Calculated properties

Y3Co2B2N3 in I4/mmm, neutral N vacancy | r²SCAN | change of the net moment by a vacancy: 0.00 μB
Ba2FeS4 in P21/m, neutral Vac_S center | r2SCAN+rVV10 | change of the net moment by a vacancy: 0.72 μB
Pd5Tl3 in Pbcm, neutral Pd vacancy | r²SCAN | change of the net moment by a vacancy: 0.00 μB
KAg3GaTa3O12 in P21/m, neutral Vac_O center | r²SCAN | change of the net moment by a vacancy: -2.03 μB
Li2FeAlO4 in I-4, neutral Vac_O center | r2SCAN+U | change of the net moment by a vacancy: 0.00 μB
Ca2Mg2PtAs3 in P63/mmc, neutral Ca vacancy | r²SCAN | change of the net moment by a vacancy: 0.00 μB
Sr2NiO4 in I4/mmm, neutral Vac_O center | r2SCAN+U | change of the net moment by a vacancy: 2.01 μB
ZnGaAlO4 in Imma, neutral Vac_O center | r²SCAN | change of the net moment by a vacancy: 0.00 μB